Calculated properties

Compound & Case & Theory & Remark & Result \\
\hline
amorphous InGaZnO_x (In/Ga/Zn molar ratio 2/2/1) & O atom (bonded to 2 In, 1 Ga and 1 Zn at 1.92 to 2.35 Å), defect-free, melt-quenched sample 3 & DFT-r2SCAN & such values missed their lab check; a learned potential made the glass & quadrupole coupling C_Q of ¹⁷O -2.90 MHz; field-gradient asymmetry η 0.63 \\
amorphous indium-zinc oxide (1:3 In:Zn) & O atom (neighbours Zn at 1.93 Å (which has 4 O), Zn at 1.98 Å (4 O), Zn at 2.05 Å (4 O), In at 2.22 Å (6 O); 2.14 Å from the defect) at an O vacancy (charge +2; the missing O was bonded to 3 In and 1 Zn; nearest metals Zn at 1.7 Å, In at 2.6 Å, In at 2.7 Å, In at 2.8 Å and Zn at 3.2 Å) & DFT-r2SCAN & such values missed their lab check; a learned potential made the glass; includes a lasting rearrangement of the glass & quadrupole coupling C_Q of ¹⁷O 2.01 MHz; field-gradient asymmetry η 0.34 \\
amorphous InGaZnO_x (In/Ga/Zn molar ratio 2/1/1) & O atom (bonded to 2 In and 2 Zn; 2.80 Å from the defect) at an O vacancy (charge +2; the missing O was bonded to 2 In and 1 Ga; nearest metals In at 2.2 Å, Ga at 2.7 Å, Zn at 2.7 Å, In at 2.7 Å and Zn at 3.0 Å) & HSE06 on r²SCAN geometries & such values missed their lab check; a learned potential made the glass & quadrupole coupling C_Q of ¹⁷O -2.79 MHz \\
amorphous indium-zinc oxide (1:1 In:Zn) & O atom (bonded to 4 In at 2.11 to 2.32 Å), defect-free, melt-quenched sample 3 & HSE06 on r²SCAN geometries & such values missed their lab check; a learned potential made the glass & quadrupole coupling C_Q of ¹⁷O -2.07 MHz \\
low-density non-crystalline InGaZnO$_4$ (mass density 5.53 g/cm³) & O atom (bonded to 1 Ga and 2 Zn at 1.81 to 1.95 Å), defect-free, melt-quenched sample 7 & r²SCAN with semicore states & such values missed their lab check; a learned potential made the glass & quadrupole coupling C_Q of ¹⁷O 3.41 MHz \\
amorphous In-Ga-Zn oxide (In:Ga:Zn = 3:1:2) & O atom (bonded to 2 In and 1 Zn; 3.02 Å from the defect) at an O vacancy holding one H (charge +1; as H on metal; the missing O was bonded to 1 In, 1 Ga and 2 Zn; nearest metals Zn at 2.0 Å, Zn at 2.0 Å, In at 2.5 Å, Ga at 2.9 Å and Ga at 3.2 Å) & DFT-r2SCAN & such values missed their lab check; a learned potential made the glass & quadrupole coupling C_Q of ¹⁷O 4.30 MHz; field-gradient asymmetry η 0.10 \\
amorphous gallium-zinc oxide (1:2 Ga:Zn) & O atom (bonded to 2 Ga and 2 Zn at 1.85 to 2.08 Å), defect-free, melt-quenched sample 1 & DFT-r2SCAN & such values missed their lab check; a learned potential made the glass & quadrupole coupling C_Q of ¹⁷O -3.94 MHz; field-gradient asymmetry η 0.60 \\
amorphous InGaZnO_x (In/Ga/Zn molar ratio 2/1/2) & O atom (bonded to 3 In and 1 Ga; 3.46 Å from the defect) at interstitial H (charge +1; as a hydroxyl; nearest metals In at 2.6 Å, In at 2.7 Å, Zn at 2.7 Å, Zn at 2.8 Å and Zn at 3.0 Å) & DFT-r2SCAN & such values missed their lab check; a learned potential made the glass; the sign means little, as η is near 1 & quadrupole coupling C_Q of ¹⁷O 1.87 MHz; field-gradient asymmetry η 0.91 \\
amorphous indium-gallium oxide (3:1 In:Ga) & O atom (bonded to 3 In; 2.71 Å from the defect) at an O vacancy (charge 0; the missing O was bonded to 4 In; nearest metals In at 1.9 Å, In at 2.1 Å, In at 2.3 Å, In at 3.0 Å and Ga at 3.2 Å) & HSE06 on r²SCAN geometries & such values missed their lab check; a learned potential made the glass; it may ionize in a larger cell & quadrupole coupling C_Q of ¹⁷O 5.09 MHz \\
amorphous indium-gallium oxide (1:2 In:Ga) & O atom (bonded to 3 Ga; 3.76 Å from the defect) at interstitial H (charge -1; as a hydroxyl; nearest metals Ga at 2.4 Å, In at 2.5 Å, In at 2.8 Å, Ga at 2.9 Å and Ga at 3.0 Å) & DFT-r2SCAN & such values missed their lab check; a learned potential made the glass; it may ionize in a larger cell; metals trap two of the electrons, and in HSE06 such forms are almost never as stable as charge +1 & quadrupole coupling C_Q of ¹⁷O 4.41 MHz; field-gradient asymmetry η 0.41 \\
amorphous In-Zn oxide (In:Zn = 2:1) & O atom (bonded to 2 In and 2 Zn; 2.78 Å from the defect) at interstitial H (charge -1; as a hydroxyl; nearest metals Zn at 2.3 Å, Zn at 2.5 Å, In at 2.7 Å, In at 2.9 Å and In at 2.9 Å) & DFT-r2SCAN & such values missed their lab check; a learned potential made the glass; it may ionize in a larger cell; metals trap two of the electrons, and in HSE06 such forms are almost never as stable as charge +1; includes a lasting rearrangement of the glass & quadrupole coupling C_Q of ¹⁷O -1.15 MHz; field-gradient asymmetry η 0.12 \\
amorphous InGaZnO_x (In/Ga/Zn molar ratio 5/1/6) & O atom (bonded to 3 In and 1 Zn; 3.21 Å from the defect) at an O vacancy holding one H (charge +1; as H on metal; the missing O was bonded to 1 In, 1 Ga and 2 Zn; nearest metals Zn at 1.9 Å, In at 2.0 Å, Ga at 2.9 Å, Zn at 3.5 Å and Zn at 3.6 Å) & HSE06 on r²SCAN geometries & such values missed their lab check; a learned potential made the glass; includes a lasting rearrangement of the glass; the sign means little, as η is near 1 & quadrupole coupling C_Q of ¹⁷O -2.44 MHz \\